First-principles data

According to TM, the (11-20) facet of trigonal Ta₂W in P-3m1, trigonal (9.1 Å film) has a work function of 4.80 eV.

According to DFT (r2SCAN), the (101) facet of t-hafnium oxide (11.7 Å film) has a CBM depth below vacuum of 2.26 eV. When HfO2 (phase not stated) is measured, the electron affinity is 2.7 eV.